Calculated properties

| Formula | Symmetry | System | experimental value | Theory | Result |
|---|---|---|---|---|---|
| hcp Ag | P63/mmc | (0001) surface, 14.4 Å film | Ag (phase not stated): work function 4.26 eV (polycrystal, not well substantiated, photoelectric) | DFT (PBE) | WF 4.42 eV |
| (001) α-cristobalite SiO<sub>2</sub> surface | P4<sub>1</sub>2<sub>1</sub>2 | 8.9 Å film | SiO2 (amorphous): ionisation energy 9.4 eV | hybrid DFT (HSE06) | E<sub>vac</sub> − E<sub>VBM</sub> 9.38 eV |